Computed values

Within DFT (r2SCAN), Cl substituting for Te in MgTe (space group F-43m) (1 in 16) is found to have a ΔE_sub of 1.01 eV.
Within SevenNet-l3i5 (machine-learned potential), Mo6V (space group R-3m, #166) is found to have a min. optical phonon freq. at Γ (imag. as negative) of 112.4 cm-1.
Sc4NS (space group C2/m) was studied in DFT (r2SCAN), where its shortest nearest-neighbor distance equals 2.228 Å.
Within DFT (r2SCAN), the neutral point defect H_i in IrMgP (space group Pnma, #62) (24-atom cell) is found to have a density of electronic states g(E) within roughly 0.4 eV on either side of the Fermi level of 0.319 states/eV per atom.